initially bare Cu(110), then modified (added Cl: 8.4 per nm²), recoil ejection of CuCl from the surface, kick along the outward normal to the group CuCl as a whole with ligands that it shared with its neighbours, which has 7 Cu-Cu, 1 Cu-Cl and 2 Cl-Cu bonds to the surface and whose Cu lies 1.82 Å below the highest atom, 0.72 nm² cell at 0 K, one trajectory after a recoil of 5.587 eV by r2SCAN molecular dynamics -> gain in potential energy (at 141.97 fs) 3.05 eV, gain in potential energy (at 167.93 fs) 3.37 eV, gain in potential energy (at 203.66 fs) 3.85 eV, gain in potential energy (at 243.84 fs) 3.92 eV
beta-Si3N4 [P63/m], Ta on Si's site by r2SCAN with HSE06 band edges (remark: spin-orbit coupling matters here, and is left out; less sure for a partly filled d or f shell; an unsure finite-size correction; the host's gap may be too narrow; this method missed its lab check) -> transition level above valence band (-1/-3) 4.90 eV, transition level below conduction band (-1/-3) 0.87 eV
reaction hfac* → CF3CCHC(CF3)O* + O* on Al/Cu-terminated θ-CuAl2(101), hfac: hexafluoroacetylacetonate by RPBE//rev-vdW-DF2 (remark: the surface itself rearranges; further bonds break past the saddle) -> activation barrier from the adsorbed reactant 0.56 eV
As_Ga substitutional defect near the Al₂O₃/In₀.₅Ga₀.₅As(001) interface (cation-terminated In₀.₅Ga₀.₅As face), interface 1 (cation-terminated upper (001) face of In₀.₅Ga₀.₅As under Al₂O₃), 3.1 Å into In₀.₅Ga₀.₅As by DFT (r2SCAN) (remark: one site in one model; one charge is only metastable; the defect moves or rebonds away from this site; the same calculation in HSE06 missed its lab check) -> transition level above valence band of In0.5Ga0.5As (+1/0) 0.26 eV
amorphous In-Ga-Zn oxide (In:Ga:Zn = 4:1:1), interstitial H (charge 0; as H on metal; nearest metals Zn at 1.8 Å, Zn at 2.3 Å, Zn at 2.3 Å, Ga at 2.3 Å and Ga at 2.5 Å) by hybrid DFT (HSE06) (remark: not checked against measurements; a learned potential made the glass; the structure isn't a minimum in HSE06) -> energy relative to the mean of the two neighbouring charge states (positive if this form is never stable, counting only the hydride at -1) 2.20 eV
Sb-doped 2H-MoSe₂ (P63/mmc, 6.25% of Se sites substituted, 2.0×10²¹ cm⁻³), bulk layered structure, periodically repeated neutral impurities, r2SCAN+rVV10 lattice of the pure host, spin-orbit coupling not included by LAK on r2SCAN+rVV10 geometries (remark: the same calculation in HSE06 missed its lab check) -> optical effective mass (undoped host with as many holes in rigid bands) 1.05 m_e, unscreened plasma energy (undoped host with as many holes in rigid bands) 1.63 eV
Hf₀.₅Zr₀.₅O₂ (polar orthorhombic, No. 29) doped with Mg and Ta on 6.25% and 12.5% of the cation sites respectively, fully relaxed Hf₁₃Zr₁₃Ta₄Mg₂O₆₄ supercell, one special quasi-random structure by r2SCAN+rVV10 -> density 8.322 g/cm³, effective polar phonon frequency 304 cm-1
bare bixbyite In2O3(111), intact adsorbed EtSH, coverage 0.56 per nm² by r2SCAN on r2SCAN+rVV10 geometries (remark: at best metastable, as a reacted form is lower) -> shift of the vacuum level by the adsorbate (relative to the adsorbate-free surface) -0.34 eV
a bilayer of MoSSe (Se-Mo-S from the bottom) on MoSSe (S-Mo-Se from the bottom) sliding from AbA BcB to AbA CaC stacking, at -2% biaxial strain, sites lettered from the bottom, anions in capitals by r2SCAN+rVV10 (remark: this method missed its lab check) -> width of a shear domain wall (Frenkel-Kontorova model) 4.73 nm
amorphous In-Ga-Zn oxide (In:Ga:Zn = 3:2:1), In atom (bonded to 5 O at 2.08 to 2.27 Å), defect-free, quenched sample 5 by LAK on r2SCAN geometries (remark: such values missed their lab check, which had only other elements; a learned potential made the glass) -> quadrupole coupling C_Q of ¹¹⁵In 283 MHz
indium gallium zinc oxide [P2/m], complex formed by O-site F and In-site W, ordered cation arrangement, In site coordinated by 6 O (mean bond 2.19 Å), O site coordinated by 1 Ga + 3 In (mean bond 2.15 Å), magnetization 1 μB in the +3 charge state and 2 μB in the +2 charge state by HISS (remark: the pair isn't bound at some charges; such values missed their lab check) -> vertical photoionization energy (electron release from charge +2) 2.37 eV, vertical emission energy if radiative (hole capture at charge +2) 1.67 eV
the gas-phase abstraction IrH(CO)4 + Cl → Ir(CO)4 + HCl by transition-state theory with Eckart tunneling on PW6B95-D3(BJ)//ωB97X-D3(BJ) (remark: not checked against measurements; in ωB97M-V at 300 °C it's limited by collisions, so only an upper bound; overstated, as the saddle lies below the reactants; strong spin-orbit coupling is left out) -> log10 of the rate constant in cm³ molecule⁻¹ s⁻¹ (100 °C, high-pressure limit) -9.4, log10 of the rate constant in cm³ molecule⁻¹ s⁻¹ (200 °C, high-pressure limit) -9.4, log10 of the rate constant in cm³ molecule⁻¹ s⁻¹ (300 °C, high-pressure limit) -9.3, log10 of the rate constant in cm³ molecule⁻¹ s⁻¹ (400 °C, high-pressure limit) -9.3
homogeneous gas reaction OsO₄ + HF → OsO₃(OH)F (addition route) by ωB97X-D3(BJ) -> Hirshfeld charge on the Os in the product 0.96 e
In-Ga-Zn oxide (amorphous, 2:3:1 metal atomic ratio), O atom (bonded to 1 In and 2 Ga at 1.84 to 2.16 Å), defect-free, melt-quenched sample 6 by r2SCAN with semicore states (remark: such values missed their lab check; a learned potential made the glass) -> quadrupole coupling C_Q of ¹⁷O 5.17 MHz
the reactant complex of the gas-phase abstraction Ru(cymene)(tmm) + F → Ru(cyclo[C(CH(CH3)2)CHCHC(CH2)CHCH])(tmm) + HF, doublet; cymene: p-cymene, tmm: trimethylenemethane by ωB97X-D3(BJ) -> entropy at 298 K and 1 bar relative to the separated reactants -115.9 J/(mol K), Ru-F distance (additional bond between the two reactants) 2.02 Å, Ru-F Mayer bond order (additional bond between the two reactants) 0.54, total Hirshfeld charge on the first reactant's atoms 0.40 e, net spin population on the first reactant's atoms 0.93
RP Sr₄Zr₃O₁₀, film orientation: (001), biaxial strain: -2%, space group: P21/c, axes: ideal Ruddlesden-Popper cell with a ≤ b by PBEsol on r2SCAN+rVV10 geometries (remark: this method missed its lab check; the Ruddlesden-Popper cell can't hold tilts that may lower it) -> optical permittivity along a 4.48, optical permittivity along b 4.48, optical permittivity along c 4.45
V_O with 2 N substituting for 2 adjacent O, near the amorphous HfO₂/amorphous In₂O₃ interface, z = 0.6 Å into amorphous In₂O₃, with z = 0 at interface 1 by HISS (remark: one site in one model; shallow levels aren't counted; the defect moves or rebonds away from this site; includes a wider rearrangement of the stack; a more oxidized form may be more stable) -> stable charge with the Fermi level at the VBM of amorphous In2O3 6 e
baddeleyite (zirconium oxide), complex formed by Zr-site La and Zr-site Ta, charge 0, atom: O with 1 Ta at 1.96 Å and 2 Zr at 2.16 to 2.21 Å, 2.0 Å from the defect by HSE06 ΔSCF on r2SCAN geometries (remark: such values missed their lab check) -> core-level O 1s binding-energy shift (relative to the same site in the perfect crystal) 0.42 eV, core-level O 1s binding-energy shift (relative to the mean over O's sites in the perfect crystal) 0.17 eV
amorphous Ga-Zn mixed oxide with a molar Ga-to-Zn ratio of 5:1, Ga atom (neighbours O at 1.81, 1.84, 1.86 and 1.86 Å; nearest metal Ga at 2.99 Å; 4.68 Å from the defect) at an O vacancy holding one H (charge 0; as H on metal; the missing O was bonded to 3 Ga; nearest metals Ga at 2.0 Å, Ga at 2.0 Å, Ga at 2.1 Å, Ga at 3.2 Å and Ga at 3.4 Å) by LAK on r2SCAN geometries (remark: not checked against measurements; a learned potential made the glass; it may ionize in a larger cell; the isotropic part lacks core polarization; this form is never the stable one in HSE06) -> isotropic ⁶⁹Ga hyperfine coupling 193 MHz, principal ⁶⁹Ga hyperfine value (smallest in size) 189 MHz, principal ⁶⁹Ga hyperfine value (middle in size) 189 MHz, principal ⁶⁹Ga hyperfine value (largest in size) 200 MHz
solid Os(tfac)2(CO)2, hypothetical molecular crystal built by substitution in the Ru analogue's structure, P1̄, 2 f.u. in the primitive cell, crystallographic disorder replaced by an ordered arrangement by r2SCAN-D4//rev-vdW-DF2 (remark: the same calculation in rev-vdW-DF2 missed its lab check on differences between like compounds; melting and decomposition are ignored; this method overstates metal-organics' vapor pressures, on average over tenfold) -> log10 of the vapor pressure in Pa (25 °C) -0.1, log10 of the vapor pressure in Pa (75 °C) 2.4, log10 of the vapor pressure in Pa (125 °C) 4.3, sublimation temperature at a vapor pressure of 1 Torr 341 K
Ir(111) with no preadsorbed species, band of the bend of IrH bonded to 9 Ir and Si (mixed with the rock of SiH2 bonded to three Ir; symmetric Ir-Si stretch of SiH2 bonded to three Ir; 2 modes per cell) at the reacting site before the step SiH3* → SiH2* + H* (earlier: SiH4 dissociates at its bond to H), cell area 1.0 nm² by rev-vdW-DF2 (remark: such values missed their lab check in r2SCAN+rVV10; one H had left the Si atom beforehand, which the equation doesn't show) -> harmonic wavenumber (intensity-weighted mean) 362 cm-1
wurtzite aluminium nitride, complex formed by Al-site Zr and Al-site Zr, charge +1, spin 1/2, about Cs symmetry, nucleus: Zr with 4 N at 2.04 to 2.09 Å, part of the defect and with the most spin, mean of 2 alike by DD-PBE0 on HSE06 geometries (remark: not checked against measurements) -> quadrupole coupling eQVzz/h of ⁹¹Zr 35.6 MHz
In-Ga-Zn oxide (amorphous, 1:3:2 metal atomic ratio), In atom (with a share of the trapped electrons; neighbours O at 2.08, 2.16, 2.24 and 2.33 Å; nearest metal In at 2.91 Å; 1.9 Å from the defect) at an O vacancy with one H 2.5 Å away (charge -1; as H on metal; the missing O was bonded to 2 In, 1 Ga and 1 Zn; the metals nearest to the vacant site are In at 1.8 Å, In at 1.9 Å, Ga at 2.3 Å, Zn at 2.5 Å and Zn at 3.7 Å) by DFT (r2SCAN) (remark: such values missed their lab check, which had only other elements; a learned potential made the glass; metals trap two of the electrons, and in HSE06 such forms are almost never as stable as charge +1) -> quadrupole coupling C_Q of ¹¹⁵In -225 MHz, field-gradient asymmetry η 0.71
α-gallium mononitride, complex formed by Ga-site Mn and Ga-site Sc, charge 0, spin 2, about Cs symmetry, nucleus: Ga with 4 N at 1.94 to 1.96 Å, 3.12 Å from the atom with the most spin, mean of 2 alike by hybrid DFT (HSE06) (remark: the isotropic part lacks core polarization) -> isotropic ⁶⁹Ga hyperfine coupling a 9.91 MHz, axial ⁶⁹Ga hyperfine coupling b (A∥ = a + 2b) 0.72 MHz
hydroxylated anatase TiO₂(001) bearing 4.7 terminal OH groups per nm², etch step *Ti + *OH + HCl(g) → *Ti-Cl + H2O(g) (HCl turning OH into H2O), 1.28 nm² surface cell by ωB97M-V//r2SCAN+rVV10 (remark: not checked against measurements; other bonds change too) -> reaction energy (from the separated reactants to the separated products, at the best site found) -0.06 eV
amorphous In-Ga-Zn oxide (In:Ga:Zn = 10:1:1), O atom (bonded to 4 In; 3.23 Å from the defect) at an O vacancy holding two H (charge 0; as two H on metals; the missing O was bonded to 3 In and 1 Ga; nearest metals Ga at 1.8 Å, In at 2.3 Å, In at 2.4 Å, In at 2.5 Å and In at 3.6 Å) by DFT (r2SCAN) (remark: not checked against measurements; a learned potential made the glass; includes a lasting rearrangement of the glass; with the core hole its sign may differ) -> initial-state O 1s binding-energy shift (relative to its element's mean in the defect-free film) 0.15 eV, initial-state O 1s binding-energy shift (relative to the same atom without the defect) 0.19 eV
In-Ga-Zn oxide (amorphous, 2:1:3 metal atomic ratio), metal with a share of the trapped electrons at an O vacancy holding one H (charge -1; with two electrons trapped on metals) by HSE06 ΔSCF on r2SCAN geometries (remark: not checked against measurements; a learned potential made the glass; most sites may ionize in a larger cell; some sites aren't minima in HSE06; some sites include a lasting rearrangement of the glass; most sites are probably less stable than at charge +1) -> scatter (1σ) of the core-level In 3d binding-energy shift (over 27 sites where that is In) 0.31 eV, scatter (1σ) of the core-level Zn 2p binding-energy shift (over 10 sites where that is Zn) 0.33 eV
Pca2₁ Hf₀.₅Zr₀.₅O₂:N (3.12% anion-site substitution, 1.56% of O sites vacant for charge compensation), in-plane lattice fixed to the polar phase's (111) plane at 0% biaxial strain, most stable orientation of this phase, one Hf₁₆Zr₁₆O₆₁N₂ special quasirandom structure by r2SCAN+rVV10 -> mean Bader charge of Hf 2.72 e, mean Bader charge of Zr 2.67 e, mean Bader charge of O -1.36 e, mean Bader charge of N -1.71 e
hydrogen interstitial (H_i) in a-In-Ga-Sn-O with In:Ga:Sn = 4:1:1, 155-atom supercell, sample 2, EF at the CBM, referenced to ½H₂ by HSE06 (relaxed in HSE06) (remark: a learned potential made the glass; the activation energy is too high, to judge by measurements on In-Ga-Zn oxides) -> lowest formation energy plus long-range migration barrier (charge +1) -0.16 eV
hafnium–oxygen bond rupture by the combined action of HF and H₃O⁺ in water for the HfF₃–OSi(OH)₃ cluster representing hafnium silicate, with 3 extra waters treated explicitly, 1 mol L⁻¹ preassembled etchant, metal first coordinates the incoming group by B3LYP-D4/C-PCM (remark: this method missed its lab check; B3LYP-D4 and ωB97M-V disagree, so the saddle may be misplaced; the metal has fewer neighbors than in many solids, so may react far more easily than its film; the metal may hold too few waters; ωB97M-V's barriers on metals are below measured ones; forms with a further bridge, which can be much lower, were left out) -> Gibbs energy rise at 25 °C (between the two points that set ωB97M-V's barrier) 66.7 kJ/mol
process H₂O₂ + ZrF₃(OSi(OH)₃) → ZrF₃(OOH) + Si(OH)₄ in the aqueous phase, undissociated species, c = 1 mol/L, pure H2O as implicit solvent only by r2SCAN-D4/SMD//B3LYP-D4 (remark: checked against only a few measurements) -> Gibbs energy of reaction at 25 °C -6.3 kJ/mol
gaseous InF3(C2H4), name: (ethylene)trifluoroindium by binary-encounter-Bethe (BEB) theory on Hartree-Fock orbitals with an ωB97M-V threshold (remark: this method missed its lab check) -> peak total electron-impact ionization cross section 10.5 Å²